DFT results

SevenNet-l3i5 (machine-learned potential) run on Cs2Al2P2S (C2/m, #12) finished: K0 = 24 GPa